{"compound": "α-cristobalite SiO2(101) with single silanols (one OH per surface Si) at 4.9 per nm²", "system": "reaction O-ZnMe* + H → O-Zn(CH2)* + H2 (hydrogen abstraction by a radical; following O-H* + ZnMe2 → O-ZnMe* + CH4; the grafted Zn is bonded to one O of the surface), 1.63 nm² cell", "method": "HSE06-D3(BJ)//r2SCAN+rVV10", "remark": "not checked against measurements", "activation energy from the adsorbed state [eV]": 0.30, "E_TS − E(separated reactants) [eV]": 0.28, "backward barrier from the adsorbed products [eV]": 0.34, "overall barrier height, largest energy difference between any state and a later, higher one, counting desorption [eV]": 0.30}